DFT results

trigonal WZrC [P3m1]
functional: DFT-PBEsol
formation energy per atom: -0.39 eV atom⁻¹

Gd2Mo4Si3C3 [Cmcm]
functional: PBE+U
a-axis lattice constant: 9.563 angstrom
length of lattice vector b: 5.449 angstrom
c lattice constant: 13.28 angstrom

hexagonal AlB2N3 [P6_3mc], (0001) biaxial strain, ε = +1%
functional: DFT-PBEsol
strain energy E_s: 3.013 meV atom⁻¹
average in-plane stress (tensile positive): 6.551 GPa

Ta2NbPO10 [Pm]
functional: PET-OMAD-S (machine-learned potential)
wavenumber of the lowest-lying optical phonon at the Brillouin zone centre (negative if imaginary): -472.2 cm⁻¹

LiLu4AlSe8 [F-43m]
functional: HSE06@PBE
calculated energy gap: 1.47 eV

rhombohedral Pt2NaS3 [R-3m]
functional: GW (G₀W₀@PBEsol)
calculated lowest direct band-gap energy E_dir: 1.718 eV

trigonal AlLaO3 [P3m1]
functional: DFT-r2SCAN
remark: doubtful: it includes the strain energy of another functional's geometry
formation energy per atom: -2.95 eV atom⁻¹
experiment: La2Al2O6 (R-3c): formation enthalpy -3588 kJ/mol (298 K)

WMoSe6 [Pmma], at 2 GPa
functional: PBE+D3(BJ)
a-axis lattice constant: 9.144 angstrom
length of lattice vector b: 9.099 angstrom
c lattice constant: 5.779 angstrom
density: 5.206 g cm⁻³
average nearest-neighbor distance: 2.332 angstrom
minimum distance from Mo to its nearest neighbors: 2.235 angstrom

rhombohedral ordered Ge2.5Si0.5N4 [R-3m], +3% biaxial strain parallel to (0001), zero out-of-plane strain
functional: HSE06@PBE
calculated energy gap: 2.84 eV

GeSi7C8 [P3m1], +1.5% uniaxial strain along [0001]
functional: HSE06@PBE
calculated lowest direct band-gap energy E_dir: 4.351 eV

orthorhombic NiCoGeSi [Pmc2_1], (100) biaxial strain, ε = -2.25%
functional: DFT-r2SCAN
electronic density of states near the Fermi level (within about 0.2 eV): 0.217 states/eV per atom
strain energy E_s: 5.928 meV atom⁻¹
average in-plane stress (tensile positive): -4.039 GPa

TiCo6Ge6 [P6/mmm]
functional: rev-vdW-DF2
electronic density of states near the Fermi level (within about 0.4 eV): 0.779 states/eV per atom

monoclinic CrPtO2 [C2/m]
functional: DFT-r2SCAN
calculated energy gap: 0.00 eV

Al4Se3S [P3m1]
functional: DFT (LDA)
directionally averaged hole effective mass (harmonic mean): 0.465 m0

cubic Ag4ScMg3 [Im-3m]
functional: PET-MAD-S 1.6 (machine-learned potential)
mean atomic volume: 18.7 Å³ per atom

monoclinic ordered SnGe0.5Si1.5N4 [Pm]
functional: DFT-PBE
mean atomic volume: 12.8 Å³ per atom

monoclinic ZnCdMgO3 [Cm]
functional: MACE-MPA-0 (machine-learned potential)
wavenumber of the lowest-lying optical phonon at the Brillouin zone centre (negative if imaginary): 83.75 cm⁻¹

rhombohedral ordered Ge1.5Si1.5N4 [R3], (10-10) biaxial strain, ε = +2%
functional: PET-OMat-S (machine-learned potential)
mean atomic volume: 11.0 Å³ per atom

trigonal InAl2Ga3N6 [P31m]
functional: LAK
mean atomic volume: 11.9 Å³ per atom

tetragonal MnMgTe2 [P-4m2], [001] axis strained uniaxially by -1.2%
functional: DFT-PBE
mean lateral strain ε_lat: 0.489 %

RbSrFe4As4 [C2/m], on the lattice of KSrFe4As4
functional: DFT-PBEsol
remark: doubtful
net spin moment: 0.07 μ_B/atom

trigonal PbSi7C8 [P3m1]
functional: HSE06@PBE
calculated lowest direct band-gap energy E_dir: 1.543 eV

tetragonal Ti5SiN8 [I-4], [100] axis strained uniaxially by -1%
functional: DFT-PBE
mean atomic volume: 12.3 Å³ per atom

trigonal Ge2BiAsTe5 [P3m1], P3m1 configuration, 30% heteroatomic pairs
functional: rev-vdW-DF2
density: 6.691 g cm⁻³
average nearest-neighbor distance: 2.937 angstrom
a-axis lattice constant: 4.234 angstrom
c lattice constant: 34.12 angstrom